Within PBEsol on r2SCAN geometries, a recoiling Si atom in Si3N4 (β-Si3N4 structure, bonded to 4 N, 182-atom cell at 0 K, kicked along [-0.11 -0.13 0.24 1], 23° from pointing at a bonded neighbour, on a line that passes 0.7 Å from the N atom 1.6 Å ahead, one trajectory after a recoil of 56.3 eV) (remark: not checked against measurements) is found to have an E_stored (relaxed defect configuration) of 9.47 eV.
A recoiling C atom in C (space group Fd-3m) (bonded to 4 C, 184-atom cell at 0 K, kicked along [-1 -0.52 -0.09], 43° from pointing at a bonded neighbour, on a line that passes 0.8 Å from the C atom 2.4 Å ahead, one trajectory after a recoil of 39.1 eV) was studied in HSE06 on r2SCAN geometries (remark: not checked against measurements), where its E_stored (relaxed defect configuration) equals 11.79 eV.
Within RPBE on r2SCAN geometries, a PKA on the Ge sublattice of ordered Si0.5Ge0.5 (space group F-43m) (single 22.6 eV recoil along [-0.2 -1 -0.57] in a 144-atom cell at 0 K, 4-fold Si coordination, launched 29° from the vector to a bonded neighbour, initial line of flight passing 1.2 Å from the Si atom 2.1 Å ahead) (remark: not checked against measurements) is found to have an E_stored (relaxed defect configuration) of 5.64 eV.
A PKA on the N sublattice of AlN (space group P6_3mc) (B4 (wurtzite) structure, knock-on atom with 4 bonds to Al, 192-atom box at 0 K, knock-on direction [0.19 0.81 -1 0.17], 14° from aiming at a first neighbour, Al atom at forward distance 1.8 Å and lateral offset 0.4 Å, one simulation with 61.6 eV initial kinetic energy) was studied in HSE06 on r2SCAN geometries (remark: not checked against measurements), where its E_stored (relaxed defect configuration) equals 9.34 eV.
A PKA on the Si sublattice of SiC (space group P6_3mc) (4H, [0 1 -1 0.21] PKA from one of the symmetry-inequivalent sites, CN = 4 (C), 192-atom box, 0 K, E_PKA = 24.8 eV, 68° off a NN direction, impact parameter b = 1.7 Å for Si at 2.6 Å downrange, single run) was studied in r2SCAN (remark: not checked against measurements), where its E_stored (relaxed defect configuration) equals 14.27 eV.
A recoiling O atom in SiO2 (α-quartz structure, bonded to 2 Si, 180-atom cell at 0 K, kicked along [0.45 0.55 -1 -0.62], 48° from pointing at a bonded neighbour, on a line that passes 0.6 Å from the O atom 4.5 Å ahead, one trajectory after a recoil of 22.6 eV) was studied in r2SCAN (remark: not checked against measurements), where its E_stored (relaxed defect configuration) equals 7.48 eV.
A PKA on the O sublattice of Si2N2O (sinoite-type, a > b > c, coordinated by 2 Si, 200-atom cell, T = 0 K, initial velocity ~3° off [0-10], 100° from a bond vector toward a neighbor) was studied in r2SCAN molecular dynamics (remark: not checked against measurements), where its stored defect energy after relaxation (13.1 eV PKA) equals 7.42 eV and its stored defect energy after relaxation (14.3 eV PKA) equals 7.41 eV.
Within RPBE on r2SCAN geometries, a PKA on the O sublattice of Al2O3 (corundum structure, PKA coordinated by 4 Al, 190-atom supercell at 0 K, recoil direction [-0.77 -0.23 1 0.05], 53° from the direction to a bonded neighbor, impact parameter 0.6 Å with the O atom 2.5 Å ahead, single trajectory, PKA energy 24.8 eV) (remark: not checked against measurements) is found to have an E_stored (relaxed defect configuration) of 10.91 eV.